At the r2SCANh level, the lead cadmium beryllium sulfide Pb$_{2}$CdBeS$_{4}$ (space group P3m1) (in the Pb$_{2}$CdBeSe$_{4}$ lattice) shows a calculated band gap of 1.8 eV.